First-principles data

We ran r²SCAN+U on rhombohedral MgNiCo3O8 in #166 and found that its mean Bader charge on magnesium atoms is 1.76 e, its mean Bader charge on nickel atoms is 1.38 e, its mean Bader charge on cobalt atoms is 1.65 e and its mean Bader charge on oxygen atoms is -1.01 e.

We ran r²SCAN+U+rVV10 on Cs2CdVBr6 in Fm-3m and found that its atomic volume is 31.6 Å3/atom.

We ran r²SCAN+U+rVV10 on KCaFeBr5 in C2/c and found that its K 3p electron count per atom (filled states) is 6.0, its occupied K 3p band center relative to the valence band maximum is -12.47 eV, its Fe 3d electron count per atom (filled states) is 6.2, its occupied Fe 3d band center relative to the valence band maximum is -3.63 eV, its Br 4p electron count per atom (filled states) is 5.7 and its occupied Br 4p band center relative to the valence band maximum is -1.79 eV.

We ran r²SCAN+rVV10 on monoclinic Ba2Ag2HfSe5 in #12 and found that its atomic volume is 26.3 Å3/atom.

When Ca2RuIrO6 in C2/m is calculated with r²SCAN, the largest sphere-integrated spin magnetisation is 1.04 μ_B.

We ran r²SCAN on Ca2Pt2In3Ga in Cm and found that its electronic DOS at the Fermi energy is 0.39 per eV per atom.

When PdP2O6 in Pmna is calculated with r²SCAN, the average Bader volume of Pd is 20.6 Å^3, the average Bader volume of P is 2.9 Å^3 and the average Bader volume of O is 15.9 Å^3.

When MgS in P63mc is calculated with r²SCAN, the E_hull is 27 meV per atom, the cohesive energy per atom is 3.98 eV/atom and the calculated density is 2.06 g/cm³. When MgS (Fm-3m) is measured, the cohesive energy is 739 kJ/mol (heats of formation). When MgS (cubic, Fm-3m) is measured, the density is 2.68 g/cm³ (298 K).

We ran r²SCAN on trigonal AlSiP in #156 and found that its C11 is 174 GPa, its C12 is 53.1 GPa, its C13 is 43.2 GPa, its C33 is 189 GPa, its C44 is 48.9 GPa and its C14 is -13.8 GPa.

When orthorhombic Pd5PtGa2 in #55 is calculated with r²SCAN, the Ga 4p electron count per atom (filled states) is 2.0 and the gallium 4p band centre (filled states only, Fermi level at zero) is -4.02 eV.

When orthorhombic dicesium selenide (Cs2Se) in #62 is calculated with r²SCAN+rVV10, the main component V_zz of the EFG tensor at Se is 1.65 ×10²¹ V/m² and the EFG asymmetry parameter η at the Se site is 0.59.

When orthorhombic YCu4Si2 in #65 is calculated with r²SCAN, the ω_p is 6.13 eV, the root-mean-square Fermi velocity is 8.75 ×10⁵ m/s, the λ × ρ_0 is 11.8 ×10⁻¹⁶ Ω m², the minimum unscreened plasma frequency is 5.72 eV, the highest plasma frequency ω_p in any direction is 6.72 eV and the ρλ along the most favorable axis is 10.3 ×10⁻¹⁶ Ω m².